First-principles data

compound; system; method; remark; log10 of the reactive sticking probability at 300 °C, assuming no blocking by the layer
reaction Ni(iPr-amd)2* → Ni(CH3CH(CH2)NC(CH3)NCH(CH3)CH3)(iPr-amd)* + H* on Al/Ni-terminated NiAl(110) precovered with 8.5 H per nm²; 1.64 nm² cell, iPr-amd: N,N'-diisopropylacetamidinate; harmonic transition-state theory on optB88-vdW//rev-vdW-DF2; "the same calculation in rev-vdW-DF2 missed its lab check on clean surfaces' barriers; the barrier may be too low, as DFT didn't follow the whole path; any barrier to entering the layer is left out; may be too fast, as any rise to the separated fragments isn't counted"; -2.1